When Cu2ZnSiSSe3 [Cm, No. 8] ((001) plane strained biaxially by +0.8%) is calculated with GGA-PBEsol (remark: without LO-TO splitting), the ω_max(Γ) is 444 cm⁻¹.
We ran r²SCAN on HfTa2WO10 [P4mm, No. 99] (+5.4% shear, axes [110] and [001]) (remark: without LO-TO splitting) and found that its ω_max(Γ) is 1035 cm⁻¹.
We ran r²SCAN on TiNbGaC [P-6m2, No. 187] and found that its unit cell dimension a is 3.084 angstrom, its c is 13.54 angstrom, its D_calc is 6.625 g cm⁻³ and its mean nearest-neighbour distance is 2.305 angstrom.
When antiperovskite La3CSn is calculated with HISS+SOC, the calculated bandgap is 0.00 eV.